- CuSc3O (space group Cmcm), (001) surface, outermost layer half a layer of O, subsurface Sc: DFT (r2SCAN) work function 3.2 eV
- V2Nb4Si5 (space group Ibam), (011) surface, outermost layer NbVSi, subsurface Nb: DFT (r2SCAN) work function 3.9 eV
- Al2Zr3 (space group P42/mnm), (101) surface, outermost layer Al, subsurface Zr: DFT (r2SCAN) work function 4.3 eV
- beta-ZnPd (space group P4/mmm), (100) surface, outermost layer half a layer of Pd, subsurface Zn: DFT (r2SCAN) work function 4.0 eV
- GaMgNd (space group P-62m), (11-21) surface, outermost layer 2 Ga, subsurface 2 Nd: DFT (r2SCAN) work function 3.7 eV
- Ca4RhAg (space group C2/c), (11-1) surface, ending in Ca over Ca: DFT (r2SCAN) work function 2.7 eV
- Ir2CaP2 (space group P3221), (10-10) surface, outermost layer half a layer of P, subsurface Ca: DFT (r2SCAN) work function 3.5 eV
- Ba3Zn4Ge4 (space group Immm), (114) surface, ending in Ge over Ge and BaZn: DFT (r2SCAN) work function 3.2 eV
- Sn3RhNi2Sc3 (space group P-62m), (11-20) surface, outermost layer 2 Sc, subsurface Sn: DFT (r2SCAN) work function 3.7 eV
- Ga4Pt13Y6 (space group Im-3m), (211) surface, outermost layer 2 Y, subsurface 2 Pt: DFT (r2SCAN) work function 3.4 eV
- Ag2Pd3S (space group P4132), (111) surface, outermost layer 3 Ag, subsurface Ag, 3 Pd (out of Pd3S) and Ag: DFT (r2SCAN) work function 4.5 eV
- CoFe6Si (space group P4/mmm), (001) surface, outermost layer 2 Fe, subsurface FeCo: DFT (r2SCAN) work function 3.8 eV
- Sc5Sb4Te (space group I4/m), (310) surface, outermost layer Sc5Sb4Te, subsurface Sc5Sb4Te: r2SCAN+rVV10 work function 4.0 eV
- U2PtC2 (space group I4/mmm), (001) surface, ending in half a plane of Pt over U: DFT (r2SCAN) work function 4.1 eV
- AlPtU (space group P-62m), (0001) surface, outermost layer U3Pt, subsurface Pt2Al3: DFT (r2SCAN) work function 3.2 eV
- BiZnTi6 (space group Pm-3), (111) surface, outermost layer Zn, subsurface 3 Ti: DFT (r2SCAN) work function 3.7 eV